Task: estimate the GAM result for Ge<sub>2</sub>SnTe<sub>4</sub> [C2/m].
Answer: E<sub>f</sub> 0.0 eV atom⁻¹

Q: What does PBEsol+D3(BJ) give for Mg3Hg4Se2Te5 [R3m] (remark: doubtful: it includes the strain energy of another functional's geometry)?
A: The E<sub>f</sub> is -0.4 eV atom⁻¹.

Task: estimate the PET-MAD-S 1.6 (machine-learned potential) result for GaIn<sub>2</sub>As<sub>3</sub> [Immm].
Answer: E<sub>f</sub> -0.1 eV atom⁻¹

Task: estimate the r²SCAN result for AuCuCs<sub>2</sub>Cl<sub>6</sub> [I4/mmm].
Answer: E<sub>f</sub> -1.3 eV atom⁻¹

When PbS (galena, Fm-3m) is measured, the formation enthalpy is -98.3 kJ/mol (298.15 K).
Q: What does AM05 give for PbS [I4/mmm]?
A: The E<sub>f</sub> is -0.5 eV atom⁻¹.

Task: estimate the r²SCAN result for In<sub>3</sub>Ag<sub>4</sub> [I4mm].
Answer: E<sub>f</sub> 0.0 eV atom⁻¹

Task: estimate the GGA-PBEsol result for GaCuSr<sub>2</sub> [R3m].
Answer: E<sub>f</sub> -0.2 eV atom⁻¹

Task: estimate the rSCAN result for SnTlSbBr<sub>6</sub> [P312].
Answer: E<sub>f</sub> -0.9 eV atom⁻¹